Calculated properties

Calculations on Nb2Rh(101) (I4/mcm) (8.0 Å thick film) with r²SCAN+SOC (remark: doubtful: it includes the strain energy of another functional's geometry) yield an E_surf of 2.52 J/m^2.